| crystal | space group | method | interband imaginary permittivity ε″ at 0.5 eV | interband imaginary permittivity ε″ at 0.75 eV | interband imaginary permittivity ε″ at 1 eV | interband imaginary permittivity ε″ at 1.25 eV | interband imaginary permittivity ε″ at 1.5 eV | interband imaginary permittivity ε″ at 2 eV |
|---|---|---|---|---|---|---|---|---|
| GaIrSrZn | R3m | DFT-r2SCAN | 63 | 17 | 20 | 20 | 19 | 9.9 |